BePb2Sn3Te6 (C2/m, No. 12)
functional: DFT-r2SCAN
average Be-site bond length (6 nearest neighbors): 2.928 Å

BePb3S4 (C2/m, No. 12)
functional: DFT-PBEsol
average Be-site bond length (6 nearest neighbors): 2.959 Å